First-principles data

formula	space group	case	theory	result
magnesium mercury zinc selenide (Mg2HgZn2Se5)	I-4m2	pressurized to 1 GPa	HSE06	calculated VBM–CBM gap 2.0 eV
MgZn3S2Te2	C2	+1.6% [100] uniaxial strain	HSE06	calculated VBM–CBM gap 2.6 eV
ordered HgSe0.75Te0.25	R3m	(11-20) biaxial strain, ε = -2.4%	r2SCAN	lowest zone-centre optic mode frequency (negative when imaginary) 13.37 cm^-1
ScAl4P5	I-4	-	PET-OMat-S (machine-learned potential)	V/N 22 A^3/atom